Q: What does DFT (r2SCAN) give for tungsten interstitial migration in TaN (P-6m2)?
A: The net Bader charge of the W atom in the transition state is -0.09 e, the μ(W) at the transition state is 0.0 Bohr magnetons, the transition-state relaxation volume is 29.0 Å3, the closest W-N contact in the saddle-point configuration is 1.92 angstrom and the closest W-Ta contact in the saddle-point configuration is 2.28 angstrom.

Task: estimate the r²SCAN on r²SCAN+rVV10 geometries result for a surface W atom (bonded to 10 W, and to O of the adsorbate; 0.1 Å above the adsorbate-free surface's top heavy atom) beside intact adsorbed SiMe3(OMe) on clean W(110) surface (0.88 nm⁻² coverage).
Answer: Bader effective charge of tungsten in the ground state 0.20 e and Bader charge on W in the core-hole state, including the charge of the hole -0.36 e

Task: estimate the DFT (r2SCAN) result for a W atom (bonded to 1 N at 1.97 Å, 1 O at 2.09 Å and 8 W at 2.75 to 3.29 Å; bonded to the added N; in the electrode's outer plane) at interstitial N (1.7 Å into the monoclinic HfO2(010) from the electrode's outer plane) in a stack of monoclinic HfO2(010) between W(110) electrodes with 5.6 more O per nm² (remark: one small model of the interface; atoms move off their sites).
Answer: Bader atomic charge Q_B(W) in the electronic ground state 0.72 e

Q: What does r²SCAN on r²SCAN+rVV10 geometries give for a W atom (in Cl3W; bonded to 3 Cl, and to 4 Ru of the surface) of the adsorbed product of the step WCl4* → WCl3* + Cl* (earlier: WCl5 dissociates at its bond to Cl) on bare Ru(0001) (coverage 0.99 per nm²) (remark: the product may have lower forms)?
A: The Bader effective charge of tungsten in the ground state is 1.35 e, the Bader charge on W in the core-hole state, including the charge of the hole is 0.91 e and the change in adsorbate Bader electron population from the ground state to the core-hole state (overestimates electron transfer) is 1.30.